When CHA-AlAsO₄ with a Brønsted acid site formed by Zn substitution is calculated with r²SCAN-D4 geometry with tabulated atomic radii, the diameter of the largest free sphere (Df) is 3.0 Å.

We ran r²SCAN-D4 geometry with tabulated atomic radii on ATS-type BPO4 with Si and a proton and found that its diameter of the largest free sphere (Df) is 5.1 Å.